Simulation summary

InSnSb [P3m1] by SevenNet-l3i5 (machine-learned potential) → formation energy -0.01 eV per atom
ordered LiIn0.5Ga0.5SeTe [C2] by r²SCAN+rVV10 → formation energy -0.87 eV per atom
AgLaY [Cmcm] by HSE06 (remark: doubtful: it includes the strain energy of another functional's geometry) → formation energy -0.18 eV per atom
In2Ga5P3Bi4 [R3m] by PET-OMat-S (machine-learned potential) → formation energy -0.05 eV per atom